{"compound": "low-density a-InGaZnO4 (ρ = 4.75 g/cm³)", "system": "metal atom (of those within 4 Å) whose 1s level changes most at an O vacancy (charge +2)", "method": "LAK ΔSCF on r2SCAN geometries", "remark": "not checked against measurements; a learned potential made the glass; without the cell's charged background, about 0.2 eV higher per unit of positive charge; some sites aren't minima in HSE06; some sites include a lasting rearrangement of the glass", "ΔEB(In 3d) relative to the In average in the defect-free film (mean of 12 sites where the atom is In) [eV]": 0.65, "In 3d BE shift vs. the defect-free film's In mean (lowest of 12 In sites) [eV]": 0.02, "XPS binding-energy shift of In 3d from the indium average in the defect-free film (highest value among 12 sites where the probed atom is In) [eV]": 1.13, "average In 3d chemical shift for indium bonded to 4 O (9 sites, relative to the mean indium binding energy in the defect-free film) [eV]": 0.63, "average In 3d chemical shift for indium bonded to 5 O (3 sites, relative to the mean indium binding energy in the defect-free film) [eV]": 0.71}